Calculated properties

HCl-modified (0.9 nm⁻²) reconstructed a-Si3N4 surface with NH2 and NH, recoil ejection of SiCl from the surface, simulated at 0 K in a 1.16 nm² cell, one trajectory: SiCl (3 Si-N bonds to the surface, Si 2.31 Å below the highest atom) kicked as a whole along the outward normal with 31.97 eV, the departing fragment being the kicked atoms plus any ligands held on them, less any that have broken away
functional: r2SCAN molecular dynamics
remark: a learned potential made the glass
highest inward force on the departing fragment: 9.85 eV/Å
height gained by the departing fragment at the maximum pull-back force: 0.96 angstrom

clean amorphous InGaZnO4 after addition of HCl at 7.7 nm⁻², recoil ejection of GaCl from the surface, kick along the outward normal to the group GaCl as a whole with ligands that it shared with its neighbours, which has 3 Ga-O, 1 Ga-Cl and 1 Cl-Zn bonds to the surface and whose Ga lies 4.11 Å below the highest atom, 1.16 nm² cell at 0 K, one trajectory after a recoil of 12.54 eV, the departing fragment being the kicked atoms with any ligands that hung on them, less any that have broken away
functional: r2SCAN molecular dynamics
remark: may be off, as the trajectory didn't conserve energy well; a learned potential made the glass
highest inward force on the departing fragment: 5.20 eV/Å
height gained by the departing fragment at the maximum pull-back force: 0.55 angstrom